DFT results

At the BLYP+U level, HfTiN2O (space group No. 107) (-1.6% biaxial strain in the (110) plane) shows a strain energy per atom of 9.207 meV per atom and a ⟨σ_∥⟩ (tension positive) of -5.725 GPa.

According to SevenNet-l3i5 (machine-learned potential), Cs2TaOI4Br (space group I4mm) has a frequency of the lowest Γ-point optical mode (negative values denote imaginary frequencies) of -26.79 1/cm.

At the HSE06 level, ordered Ga0.75Al0.25Sb (space group No. 38) (+2.4% uniaxial strain along [001], other dimensions held) shows a calculated band gap E_g of 0.7 eV.

At the evGW0@r2SCAN level, Ba3HfZr2O9 (space group No. 164) (+3.38% shear strain between [0001] and [11-20]) shows a calculated smallest direct gap of 5.157 eV.

At the PBEsol level, LaRu2Ge2N (space group No. 69) shows an electronic density of states near the Fermi level (within about 0.4 eV) of 0.575 states/eV per atom and a highest Gamma-point phonon wavenumber of the calculated cell of 809.2 1/cm.

According to HSE06, CsBaN3O6 (space group No. 146) has a volume of 20 Å³ per atom.

At the r2SCAN level, Zr3Co (space group No. 63) (+0.75% shear strain between [010] and [001]) shows an electronic density of states near the Fermi level (within about 0.2 eV) of 1.170 states/eV per atom, a strain energy per atom of 0.145 meV per atom and a tangential stress of 0.311 GPa.

At the HSE06+BSE level, rock-salt BaO (space group Fm-3m) (-1.2% biaxial strain in the (001) plane) shows a n_BSE(589 nm) of 2.165. Experiment gives unstrained BaO (rock-salt, Fm-3m) a refractive index of 1.98 (at 589 nm).

According to PBEsol, Ca2Rh (space group No. 225) has a bulk modulus B of 44 GPa.

According to HISS, Pd5Pt (space group No. 123) has a calculated band gap E_g of 0.0 eV.

At the HISS level, Na2LiN9 (space group No. 12) (remark: doubtful: it includes the strain energy of another functional's geometry) shows a mixing energy relative to NaN3 and LiN3 in the R-3m structure of 8.995 meV per atom.

According to TASK, ZnSiPSb (space group No. 9) (+0.75% biaxial strain in the (001) plane) has a calculated smallest direct gap of 1.413 eV.

At the PBEsol level, TiNbWN3 (space group No. 174) shows an electronic density of states near the Fermi level (within about 0.2 eV) of 0.069 states/eV per atom, a modulus of rigidity (Hill average) of 255.2 GPa, an isotropic Young's modulus in the Voigt–Reuss–Hill (VRH) scheme of 615.7 GPa, an elastic stiffness coefficient c11 of 652.3 GPa, an elastic stiffness coefficient c12 of 191.6 GPa and an elastic stiffness coefficient c13 of 151.7 GPa.

According to r2SCAN, Sr2LaAl9 (space group No. 166) has a calculated density of 3.568 g/cm^3, an average nearest-neighbor distance of 2.876 angstrom, a unit-cell edge length a of 5.752 angstrom, a lattice parameter c of 27.13 angstrom and an average of the 16 shortest interatomic distances from the Sr site of 3.445 angstrom.

At the PET-OMat-S (machine-learned potential) level, HfPt2O6 (space group P-31m) (remark: without LO-TO splitting) shows an ω_max(Γ) of 720 1/cm.

At the HSE06+D3 level, F (fluorine) (space group No. 12) shows a calculated band gap E_g of 6.1 eV.

According to LDA (VWN), Nd2AuZnSi2 (space group No. 187) has a total magnetic moment per atom of 1.2 Bohr magnetons per atom.

According to r2SCAN, inverse Heusler Mn2RuSn (on the lattice of Mn2FeSn) has an average nearest-neighbor distance of 2.686 angstrom and an average of the 8 shortest interatomic distances from the Ru site of 2.686 angstrom.

According to DSH, K2SeI4 (space group No. 139) has a calculated band gap E_g of 3.3 eV.

According to PET-OMAD-S (machine-learned potential), Ga2AlN2P (space group No. 8) has a bulk modulus B of 138 GPa.

At the SevenNet-l3i5 (machine-learned potential) level, Sn7C (space group No. 25) (+1.5% uniaxial strain along [001]) (remark: without LO-TO splitting) shows an ω_max(Γ) of 409 1/cm.

According to LDA (VWN), MnOsAl (space group P4/nmm) (+1% uniaxial strain along [100]) has a calculated band gap E_g of 0.0 eV.

At the PBEsol level, InB4PAs4 (space group No. 82) shows an elastic stiffness coefficient c33 of 223.0 GPa, an elastic stiffness coefficient c44 of 108.4 GPa, a highest Gamma-point phonon wavenumber of the calculated cell of 671.1 1/cm, a Poisson's ratio from the Hill-averaged bulk and shear moduli of 0.192, a Vickers hardness (empirical model) of 13.80 GPa and a polycrystalline longitudinal sound velocity of 6.714 km/s.

At the r2SCAN level, AgGeP (space group No. 160) shows a volume of 19 Å³ per atom.